Simulation summary

## hexagonal CaSrAs$_{2}$ [P$\bar{6}$2m, No. 189]
r²SCAN results
ion-clamped dielectric constant: 7.70

## MgAl2Se4 [Fd-3m]
r²SCAN results
ion-clamped dielectric constant: 6.06

## post-aragonite SrCO3 [Pmmn]
r²SCAN results
ion-clamped dielectric constant: 2.94
lowest optical phonon frequency at Γ: 19 cm-1
max. Gamma-point phonon frequency (incl. LO/TO splitting): 1557 cm-1
lowest IR-active phonon frequency: 63 cm-1
static birefringence: 3.05

## trigonal Bi$_{2}$Ca$_{3}$ [P$\bar{3}$m1, No. 164]
r²SCAN results
ion-clamped dielectric constant: 8.83
lowest optical phonon frequency at Γ: 58 cm-1
max. Gamma-point phonon frequency (incl. LO/TO splitting): 194 cm-1
average polar-mode frequency ⟨ω⟩: 119 cm-1

## cubic TiMgF$_{6}$ [Fm$\bar{3}$m, No. 225]
r²SCAN results
ion-clamped dielectric constant: 2.14
lowest optical phonon frequency at Γ: -33 cm-1
max. Gamma-point phonon frequency (incl. LO/TO splitting): 738 cm-1

## BaSiO3 [Cmc21]
r²SCAN results
ion-clamped dielectric constant: 2.85
lowest optical phonon frequency at Γ: 29 cm-1
max. Gamma-point phonon frequency (incl. LO/TO splitting): 1068 cm-1
average polar-mode frequency ⟨ω⟩: 80 cm-1

## α-OsP$_{4}$
r²SCAN results
ion-clamped dielectric constant: 15.07
lowest optical phonon frequency at Γ: 141 cm-1
max. Gamma-point phonon frequency (incl. LO/TO splitting): 532 cm-1
reciprocal effective permittivity for polarons (1/ε∞ − 1/ε0): 0.0154

## Zr3GeO8 [I-42m]
r²SCAN results
ion-clamped dielectric constant: 4.79
lowest optical phonon frequency at Γ: 134 cm-1
max. Gamma-point phonon frequency (incl. LO/TO splitting): 797 cm-1

## triclinic Mo$_{2}$KCsS$_{6}$ [P1, No. 1]
r²SCAN results
ion-clamped dielectric constant: 5.48
minimum optical vibrational frequency: 46 cm-1
max. Gamma-point phonon frequency (incl. LO/TO splitting): 512 cm-1
frequency of K vibrating in phase with its periodic images: 77 cm-1

## rhombohedral BiTlTe$_{2}$ [R$\bar{3}$m, No. 166]
r²SCAN results
ion-clamped dielectric constant: 23.08

## rhombohedral VLiO$_{3}$ [R3c, No. 161]
r²SCAN results
ion-clamped dielectric constant: 5.45
lowest optical phonon frequency at Γ: 184 cm-1
max. Gamma-point phonon frequency (incl. LO/TO splitting): 930 cm-1

## orthorhombic Sc$_{2}$Te$_{3}$ [Immm, No. 71]
r²SCAN results
ion-clamped dielectric constant: 12.07